Relaxed structures from a DFT study of SiH2Cl adsorbed on Si-terminated tetragonal MoSi2(112) precovered with 4.0 PF3 per nm²

They can include metastable forms and reference structures, such as a clean host or a free molecule. Learned potentials proposed many of the starting structures, and made any amorphous part.

A slab (ClF15H2Mo24P5Si61), relaxed in rev-vdW-DF2 with the first 48 atoms held:
108
Lattice="12.8556 0 0 -3.222 9.6417 0 0 0 25" pbc="T T F"
Si 3.178 3.18 6
Si 9.606 3.18 6
Si -0.039 6.394 6
Si 6.389 6.394 6
Si 3.172 9.608 6
Si 9.6 9.608 6
Si 5.609 2.397 6.673
Si 12.036 2.397 6.673
Si 2.392 5.611 6.673
Si 8.82 5.611 6.673
Si -0.825 8.825 6.673
Si 5.603 8.825 6.673
Mo 1.581 1.583 7.321
Mo 8.009 1.583 7.321
Mo 4.793 4.797 7.321
Mo 11.22 4.797 7.321
Mo 1.576 8.011 7.321
Mo 8.004 8.011 7.321
Si 3.982 0.769 7.968
Si 10.41 0.769 7.968
Si 0.765 3.983 7.968
Si 7.193 3.983 7.968
Si 3.977 7.197 7.968
Si 10.404 7.197 7.968
Si 3.196 3.199 8.641
Si 9.624 3.199 8.641
Si -0.02 6.413 8.641
Si 6.407 6.413 8.641
Si 3.191 9.627 8.641
Si 9.619 9.627 8.641
Mo 5.597 2.385 9.289
Mo 12.024 2.385 9.289
Mo 2.38 5.599 9.289
Mo 8.808 5.599 9.289
Mo -0.836 8.813 9.289
Mo 5.591 8.813 9.289
Si 1.57 1.571 9.937
Si 7.997 1.571 9.937
Si 4.781 4.785 9.937
Si 11.209 4.785 9.937
Si 1.564 7.999 9.937
Si 7.992 7.999 9.937
Si 4 0.787 10.609
Si 10.428 0.787 10.609
Si 0.784 4.001 10.609
Si 7.212 4.001 10.609
Si 3.995 7.215 10.609
Si 10.423 7.215 10.609
Mo 3.197 3.153 11.293
Mo 6.408 6.367 11.276
Mo 9.642 9.585 11.306
Mo 6.377 0.007 11.369
Mo 9.587 3.226 11.366
Mo -0.052 6.425 11.361
Si 12.045 2.359 11.841
Si 5.547 2.468 11.784
Si 8.744 5.693 11.788
Si -0.878 8.873 11.786
Si 2.416 5.569 11.885
Si 5.63 8.759 11.974
Si 8.175 1.495 12.533
Si -1.484 4.724 12.548
Si 1.721 7.934 12.554
Si 1.618 1.554 12.68
Si 4.8 4.77 12.727
Si 7.983 7.982 12.778
Mo 10.503 0.754 13.129
Mo 0.832 3.955 13.146
Mo 4.026 7.145 13.116
Mo 4.016 0.803 13.34
Mo 7.204 4.035 13.334
Mo -2.414 7.221 13.346
Si 3.156 3.158 13.848
Si 6.338 6.413 13.852
Si 9.576 9.563 13.868
Si 6.242 1.836 13.959
Si 9.426 5.047 13.959
Si -0.221 8.299 13.991
Si 9.597 2.792 14.112
Si 0.011 6.052 14.063
Si 3.216 9.22 14.099
Si -0.469 2.199 14.366
Si 2.808 5.399 14.543
Si 6.085 8.652 14.714
P 3.798 0.873 15.679
P 6.956 4.13 15.667
P 10.183 7.28 15.685
F 2.399 1.224 16.343
F 5.557 4.471 16.338
F 8.79 7.652 16.341
F 7.804 5.148 16.546
F 4.658 1.878 16.558
F 7.289 2.864 16.573
F 10.474 5.996 16.579
F -1.801 8.273 16.574
F 0.883 9.238 16.573
P 12.058 2.008 16.733
Si 2.631 5.315 16.898
F 3.701 9.096 17.237
F 10.87 2.857 17.297
Cl 0.73 5.996 17.44
F 11.828 0.648 17.473
H 2.767 3.938 17.451
F 0.365 2.596 17.597
H 3.612 6.223 17.559
F 8.94 0.637 17.787
P 5.134 8.792 17.892
F 4.652 8.903 19.417

A slab (ClF15H2Mo24P5Si61), relaxed in rev-vdW-DF2 with the first 48 atoms held:
108
Lattice="12.8556 0 0 -3.222 9.6417 0 0 0 25" pbc="T T F"
Si 3.178 3.18 6
Si 9.606 3.18 6
Si -0.039 6.394 6
Si 6.389 6.394 6
Si 3.172 9.608 6
Si 9.6 9.608 6
Si 5.609 2.397 6.673
Si 12.036 2.397 6.673
Si 2.392 5.611 6.673
Si 8.82 5.611 6.673
Si -0.825 8.825 6.673
Si 5.603 8.825 6.673
Mo 1.581 1.583 7.321
Mo 8.009 1.583 7.321
Mo 4.793 4.797 7.321
Mo 11.22 4.797 7.321
Mo 1.576 8.011 7.321
Mo 8.004 8.011 7.321
Si 3.982 0.769 7.968
Si 10.41 0.769 7.968
Si 0.765 3.983 7.968
Si 7.193 3.983 7.968
Si 3.977 7.197 7.968
Si 10.404 7.197 7.968
Si 3.196 3.199 8.641
Si 9.624 3.199 8.641
Si -0.02 6.413 8.641
Si 6.407 6.413 8.641
Si 3.191 9.627 8.641
Si 9.619 9.627 8.641
Mo 5.597 2.385 9.289
Mo 12.024 2.385 9.289
Mo 2.38 5.599 9.289
Mo 8.808 5.599 9.289
Mo -0.836 8.813 9.289
Mo 5.591 8.813 9.289
Si 1.57 1.571 9.937
Si 7.997 1.571 9.937
Si 4.781 4.785 9.937
Si 11.209 4.785 9.937
Si 1.564 7.999 9.937
Si 7.992 7.999 9.937
Si 4 0.787 10.609
Si 10.428 0.787 10.609
Si 0.784 4.001 10.609
Si 7.212 4.001 10.609
Si 3.995 7.215 10.609
Si 10.423 7.215 10.609
Mo 3.191 3.182 11.276
Mo 9.629 3.194 11.275
Mo -0.056 6.41 11.315
Mo 6.4 6.412 11.275
Mo 3.176 9.612 11.275
Mo 9.627 9.59 11.314
Si 5.613 2.393 11.849
Si 12.041 2.395 11.827
Si 2.39 5.608 11.849
Si 8.792 5.619 11.821
Si 5.589 8.834 11.83
Si -0.837 8.846 11.864
Si 1.643 7.994 12.643
Si 1.634 1.576 12.698
Si 7.994 1.567 12.737
Si 4.812 4.765 12.711
Si 11.249 4.762 12.684
Si 8.005 7.986 12.681
Mo 7.219 3.994 13.126
Mo 4.045 0.815 13.164
Mo 10.436 0.779 13.16
Mo 0.816 3.999 13.174
Mo 4.014 7.23 13.173
Mo -2.42 7.266 13.392
Si 9.657 3.039 13.885
Si 3.237 3.104 13.888
Si 0.022 6.255 13.912
Si 6.397 6.3 13.884
Si 3.211 9.578 13.876
Si 9.555 9.623 13.862
Si 9.032 5.286 14.208
Si -0.574 2.281 14.35
Si 2.731 5.434 14.308
Si -0.242 8.594 14.292
Si 5.905 8.626 14.325
Si 5.852 2.273 14.443
P 10.142 7.349 15.726
F 8.694 7.357 16.388
P 11.917 1.896 16.649
F -2.188 8.572 16.628
Si 6.233 2.72 16.724
F 10.768 6.219 16.663
P 5.439 8.364 16.797
F 2.148 9.118 16.896
H 7.708 2.655 16.959
F 11.1 0.64 17.134
Cl 5.727 4.734 17.082
F 4.256 7.433 17.249
F 2.716 3.156 17.264
P 0.755 8.441 17.28
F 8.176 0.08 17.43
F 11.126 3.023 17.4
P 2.406 4.714 17.367
F 0.302 1.75 17.589
F 0.822 4.605 17.557
H 5.498 1.976 17.785
F 6.495 7.953 17.884
F 3.306 0.07 17.95
F 1.26 7.732 18.622
F 2.783 4.907 18.897

A slab (ClF15H2Mo24P5Si61), relaxed in rev-vdW-DF2 with the first 48 atoms held:
108
Lattice="12.8556 0 0 -3.222 9.6417 0 0 0 25" pbc="T T F"
Si 3.178 3.18 6
Si 9.606 3.18 6
Si -0.039 6.394 6
Si 6.389 6.394 6
Si 3.172 9.608 6
Si 9.6 9.608 6
Si 5.609 2.397 6.673
Si 12.036 2.397 6.673
Si 2.392 5.611 6.673
Si 8.82 5.611 6.673
Si -0.825 8.825 6.673
Si 5.603 8.825 6.673
Mo 1.581 1.583 7.321
Mo 8.009 1.583 7.321
Mo 4.793 4.797 7.321
Mo 11.22 4.797 7.321
Mo 1.576 8.011 7.321
Mo 8.004 8.011 7.321
Si 3.982 0.769 7.968
Si 10.41 0.769 7.968
Si 0.765 3.983 7.968
Si 7.193 3.983 7.968
Si 3.977 7.197 7.968
Si 10.404 7.197 7.968
Si 3.196 3.199 8.641
Si 9.624 3.199 8.641
Si -0.02 6.413 8.641
Si 6.407 6.413 8.641
Si 3.191 9.627 8.641
Si 9.619 9.627 8.641
Mo 5.597 2.385 9.289
Mo 12.024 2.385 9.289
Mo 2.38 5.599 9.289
Mo 8.808 5.599 9.289
Mo -0.836 8.813 9.289
Mo 5.591 8.813 9.289
Si 1.57 1.571 9.937
Si 7.997 1.571 9.937
Si 4.781 4.785 9.937
Si 11.209 4.785 9.937
Si 1.564 7.999 9.937
Si 7.992 7.999 9.937
Si 4 0.787 10.609
Si 10.428 0.787 10.609
Si 0.784 4.001 10.609
Si 7.212 4.001 10.609
Si 3.995 7.215 10.609
Si 10.423 7.215 10.609
Mo 12.827 0.006 11.341
Mo 3.172 3.215 11.346
Mo 9.624 3.175 11.303
Mo -0.022 6.361 11.292
Mo 3.199 9.581 11.285
Mo 6.381 6.445 11.376
Si 11.97 2.451 11.843
Si 2.319 5.649 11.793
Si 8.816 5.614 11.847
Si 5.551 8.905 11.779
Si 5.632 2.356 11.892
Si -0.819 8.778 11.919
Si 1.75 1.502 12.51
Si 4.926 4.722 12.548
Si 7.998 1.565 12.715
Si -1.594 4.77 12.706
Si 1.589 7.974 12.689
Si 8.217 8.028 12.65
Mo 4.069 0.739 13.11
Mo 7.248 3.961 13.144
Mo -2.37 7.163 13.178
Mo 10.373 0.829 13.29
Mo 0.783 3.948 13.328
Mo 3.998 7.231 13.34
Si 3.132 9.589 13.839
Si -0.122 1.371 13.901
Si 9.553 3.138 13.868
Si -0.014 6.37 13.87
Si 2.966 5.071 13.989
Si 6.386 6.042 14.049
Si 6.215 8.29 13.96
Si 3.206 2.817 14.053
Si 9.178 5.399 14.361
Si 6.012 2.195 14.549
Si -0.407 8.672 14.483
Si -2.87 8.856 14.911
P 10.178 0.915 15.623
P 0.487 3.953 15.662
P 3.745 7.331 15.678
F 8.776 1.249 16.293
F -0.879 4.393 16.337
F 2.32 7.535 16.334
F 11.012 1.918 16.53
F 1.404 4.919 16.539
F 4.496 8.43 16.549
F 7.266 9.276 16.534
F 0.75 2.668 16.56
F 4.202 6.107 16.585
P 8.731 5.281 16.672
Si 5.54 1.784 16.83
H 4.976 0.409 16.945
P -1.734 8.746 16.86
F 7.656 6.293 17.197
F 8.19 3.952 17.294
F -0.843 7.527 17.339
F 2.258 0.353 17.426
Cl 4.062 3.114 17.462
F 9.888 5.602 17.673
H 6.673 1.947 17.781
F -2.769 8.644 18.07

A slab (ClF15H2Mo24P5Si61), relaxed in rev-vdW-DF2 with the first 48 atoms held:
108
Lattice="12.8556 0 0 -3.222 9.6417 0 0 0 25" pbc="T T F"
Si 3.178 3.18 6
Si 9.606 3.18 6
Si -0.039 6.394 6
Si 6.389 6.394 6
Si 3.172 9.608 6
Si 9.6 9.608 6
Si 5.609 2.397 6.673
Si 12.036 2.397 6.673
Si 2.392 5.611 6.673
Si 8.82 5.611 6.673
Si -0.825 8.825 6.673
Si 5.603 8.825 6.673
Mo 1.581 1.583 7.321
Mo 8.009 1.583 7.321
Mo 4.793 4.797 7.321
Mo 11.22 4.797 7.321
Mo 1.576 8.011 7.321
Mo 8.004 8.011 7.321
Si 3.982 0.769 7.968
Si 10.41 0.769 7.968
Si 0.765 3.983 7.968
Si 7.193 3.983 7.968
Si 3.977 7.197 7.968
Si 10.404 7.197 7.968
Si 3.196 3.199 8.641
Si 9.624 3.199 8.641
Si -0.02 6.413 8.641
Si 6.407 6.413 8.641
Si 3.191 9.627 8.641
Si 9.619 9.627 8.641
Mo 5.597 2.385 9.289
Mo 12.024 2.385 9.289
Mo 2.38 5.599 9.289
Mo 8.808 5.599 9.289
Mo -0.836 8.813 9.289
Mo 5.591 8.813 9.289
Si 1.57 1.571 9.937
Si 7.997 1.571 9.937
Si 4.781 4.785 9.937
Si 11.209 4.785 9.937
Si 1.564 7.999 9.937
Si 7.992 7.999 9.937
Si 4 0.787 10.609
Si 10.428 0.787 10.609
Si 0.784 4.001 10.609
Si 7.212 4.001 10.609
Si 3.995 7.215 10.609
Si 10.423 7.215 10.609
Mo 3.195 3.184 11.288
Mo 9.63 3.196 11.287
Mo -0.057 6.411 11.315
Mo 6.401 6.412 11.279
Mo 3.177 9.608 11.277
Mo 9.626 9.588 11.314
Si 12.04 2.391 11.83
Si 2.393 5.605 11.846
Si 8.779 5.622 11.812
Si 5.585 8.832 11.827
Si 5.614 2.386 11.86
Si -0.836 8.849 11.857
Si 1.644 7.992 12.64
Si 1.631 1.57 12.701
Si 7.989 1.556 12.731
Si -1.591 4.766 12.666
Si 4.823 4.773 12.663
Si 8.007 7.987 12.682
Mo 7.218 3.99 13.124
Mo 4.048 0.808 13.169
Mo 10.433 0.773 13.152
Mo 0.814 4.002 13.168
Mo 4.009 7.213 13.175
Mo -2.422 7.275 13.404
Si 9.649 3.01 13.901
Si 3.207 3.086 13.896
Si 0.029 6.256 13.909
Si 6.382 6.286 13.895
Si 3.218 9.555 13.881
Si 9.554 9.64 13.867
Si 9.069 5.262 14.174
Si -0.587 2.302 14.344
Si -0.251 8.582 14.291
Si 5.912 8.614 14.317
Si 2.742 5.387 14.36
Si 5.881 2.236 14.454
P 10.078 7.357 15.726
F 8.623 7.228 16.366
H 5.851 4.557 16.521
Si 6.342 3.145 16.579
P 2.318 4.825 16.648
F -2.396 8.625 16.642
P 11.741 2.224 16.695
H 7.832 3.157 16.718
F -2.077 6.286 16.679
P 5.484 8.572 16.673
F 1.878 3.361 17.033
F 1.983 8.91 17.001
P 0.403 8.727 17.061
F 7.912 0.183 17.176
F 10.322 1.784 17.218
F 3.193 0.593 17.268
F -1.061 3.657 17.327
F 4.649 7.427 17.348
F 1.164 5.636 17.36
F -0.212 1.444 17.715
F 3.439 5.024 17.728
F 6.692 8.626 17.674
Cl 5.597 2.359 18.369
F 0.301 8.278 18.586

A slab (ClF15H2Mo24P5Si61), relaxed in rev-vdW-DF2 with the first 48 atoms held:
108
Lattice="12.8556 0 0 -3.222 9.6417 0 0 0 25" pbc="T T F"
Si 3.178 3.18 6
Si 9.606 3.18 6
Si -0.039 6.394 6
Si 6.389 6.394 6
Si 3.172 9.608 6
Si 9.6 9.608 6
Si 5.609 2.397 6.673
Si 12.036 2.397 6.673
Si 2.392 5.611 6.673
Si 8.82 5.611 6.673
Si -0.825 8.825 6.673
Si 5.603 8.825 6.673
Mo 1.581 1.583 7.321
Mo 8.009 1.583 7.321
Mo 4.793 4.797 7.321
Mo 11.22 4.797 7.321
Mo 1.576 8.011 7.321
Mo 8.004 8.011 7.321
Si 3.982 0.769 7.968
Si 10.41 0.769 7.968
Si 0.765 3.983 7.968
Si 7.193 3.983 7.968
Si 3.977 7.197 7.968
Si 10.404 7.197 7.968
Si 3.196 3.199 8.641
Si 9.624 3.199 8.641
Si -0.02 6.413 8.641
Si 6.407 6.413 8.641
Si 3.191 9.627 8.641
Si 9.619 9.627 8.641
Mo 5.597 2.385 9.289
Mo 12.024 2.385 9.289
Mo 2.38 5.599 9.289
Mo 8.808 5.599 9.289
Mo -0.836 8.813 9.289
Mo 5.591 8.813 9.289
Si 1.57 1.571 9.937
Si 7.997 1.571 9.937
Si 4.781 4.785 9.937
Si 11.209 4.785 9.937
Si 1.564 7.999 9.937
Si 7.992 7.999 9.937
Si 4 0.787 10.609
Si 10.428 0.787 10.609
Si 0.784 4.001 10.609
Si 7.212 4.001 10.609
Si 3.995 7.215 10.609
Si 10.423 7.215 10.609
Mo 12.826 0.017 11.335
Mo 3.171 3.218 11.341
Mo 9.616 3.167 11.258
Mo -0.016 6.358 11.277
Mo 3.198 9.582 11.275
Mo 6.383 6.449 11.374
Si 11.954 2.472 11.841
Si 2.32 5.652 11.791
Si 5.549 8.908 11.778
Si 5.636 2.362 11.884
Si 8.835 5.594 11.945
Si -0.819 8.775 11.915
Si 1.758 1.505 12.499
Si 4.934 4.731 12.557
Si 8.227 8.021 12.641
Si 8.001 1.566 12.73
Si 1.584 7.967 12.706
Si 11.217 4.769 12.781
Mo 4.074 0.741 13.107
Mo 7.248 3.95 13.121
Mo -2.35 7.19 13.163
Mo 10.367 0.83 13.271
Mo 0.782 3.937 13.331
Mo 3.999 7.229 13.335
Si 9.579 3.186 13.82
Si -0.002 6.373 13.849
Si 3.139 9.589 13.827
Si -0.136 1.413 13.89
Si 6.226 8.269 13.944
Si 2.967 5.067 13.981
Si 3.201 2.813 14.055
Si 6.404 6.019 14.093
Si 6.006 2.196 14.521
Si -0.439 8.672 14.461
Si 9.186 5.436 14.552
Si -2.933 8.905 14.871
P 10.149 0.948 15.607
P 0.453 4 15.668
P 3.722 7.362 15.673
F 8.747 1.31 16.266
F -0.919 4.441 16.322
F 2.296 7.641 16.3
F 10.997 1.947 16.5
F 1.364 4.981 16.531
F 4.511 8.438 16.534
F 7.212 9.313 16.526
F 0.721 2.726 16.578
F 4.1 6.13 16.595
P -1.747 8.934 16.822
Si 5.693 2.011 16.859
H 5.411 0.599 17.246
F 2.496 0.402 17.285
F 7.016 5.503 17.269
Cl 4.039 3.153 17.396
F -1.106 7.605 17.374
H 6.84 2.543 17.646
P 8.488 4.979 17.628
F 9.155 6.406 17.883
F -2.754 9.178 18.023
F 8.195 4.643 19.163

A slab (F15Mo24P5Si60), relaxed in rev-vdW-DF2 with the first 48 atoms held:
104
Lattice="12.8556 0 0 -3.222 9.6417 0 0 0 25" pbc="T T F"
Si 3.178 3.18 6
Si 9.606 3.18 6
Si -0.039 6.394 6
Si 6.389 6.394 6
Si 3.172 9.608 6
Si 9.6 9.608 6
Si 5.609 2.397 6.673
Si 12.036 2.397 6.673
Si 2.392 5.611 6.673
Si 8.82 5.611 6.673
Si -0.825 8.825 6.673
Si 5.603 8.825 6.673
Mo 1.581 1.583 7.321
Mo 8.009 1.583 7.321
Mo 4.793 4.797 7.321
Mo 11.22 4.797 7.321
Mo 1.576 8.011 7.321
Mo 8.004 8.011 7.321
Si 3.982 0.769 7.968
Si 10.41 0.769 7.968
Si 0.765 3.983 7.968
Si 7.193 3.983 7.968
Si 3.977 7.197 7.968
Si 10.404 7.197 7.968
Si 3.196 3.199 8.641
Si 9.624 3.199 8.641
Si -0.02 6.413 8.641
Si 6.407 6.413 8.641
Si 3.191 9.627 8.641
Si 9.619 9.627 8.641
Mo 5.597 2.385 9.289
Mo 12.024 2.385 9.289
Mo 2.38 5.599 9.289
Mo 8.808 5.599 9.289
Mo -0.836 8.813 9.289
Mo 5.591 8.813 9.289
Si 1.57 1.571 9.937
Si 7.997 1.571 9.937
Si 4.781 4.785 9.937
Si 11.209 4.785 9.937
Si 1.564 7.999 9.937
Si 7.992 7.999 9.937
Si 4 0.787 10.609
Si 10.428 0.787 10.609
Si 0.784 4.001 10.609
Si 7.212 4.001 10.609
Si 3.995 7.215 10.609
Si 10.423 7.215 10.609
Mo 12.828 0.008 11.339
Mo 9.631 3.175 11.294
Mo -0.024 6.359 11.286
Mo 3.188 9.578 11.263
Mo 3.173 3.215 11.354
Mo 6.38 6.452 11.372
Si 11.97 2.448 11.841
Si 8.813 5.612 11.844
Si 2.319 5.658 11.785
Si 5.537 8.921 11.778
Si -0.816 8.781 11.911
Si 5.64 2.342 11.953
Si 1.755 1.5 12.508
Si 4.944 4.722 12.543
Si 8.219 8.025 12.645
Si 11.26 4.768 12.703
Si 1.592 7.97 12.697
Si 7.974 1.558 12.768
Mo 4.066 0.724 13.114
Mo 7.271 3.974 13.125
Mo -2.366 7.172 13.179
Mo 10.376 0.822 13.286
Mo 0.78 3.942 13.322
Mo 3.989 7.234 13.332
Si 3.141 9.607 13.84
Si -0.128 1.388 13.898
Si 9.566 3.139 13.853
Si -0.007 6.356 13.859
Si 6.211 8.28 13.942
Si 2.977 5.051 13.961
Si 3.197 2.795 14.084
Si 6.382 6.031 14.076
Si 9.18 5.403 14.354
Si -0.404 8.647 14.466
Si 6.048 2.217 14.64
Si -2.899 8.879 14.894
P 10.155 0.919 15.623
P 0.501 3.953 15.657
P 3.739 7.309 15.674
F 8.746 1.236 16.283
F -0.857 4.398 16.342
F 2.332 7.603 16.336
F 10.977 1.939 16.523
F 1.433 4.909 16.53
F 7.261 9.288 16.538
F 0.765 2.664 16.554
F 4.106 6.036 16.562
F 4.568 8.336 16.557
P 8.683 5.25 16.677
P -1.651 8.843 16.805
F 7.656 6.306 17.213
F 2.481 0.39 17.307
F 8.08 3.938 17.275
F -0.896 7.55 17.323
F 9.852 5.51 17.681
F -2.656 8.919 18.044
